crystal  symmetry  method  imaginary part of the interband dielectric function at 0.5 eV  imaginary part of the interband dielectric function at 0.75 eV  imaginary part of the interband dielectric function at 1 eV  imaginary part of the interband dielectric function at 1.25 eV  imaginary part of the interband dielectric function at 1.5 eV  imaginary part of the interband dielectric function at 2 eV
TmMn2  P6_3/mmc  r2SCAN  48  39  34  31  25  17
Ba2ThIrO6  Fm-3m  r2SCAN  0.17  0.03  0.00  0.00  0.00  0.01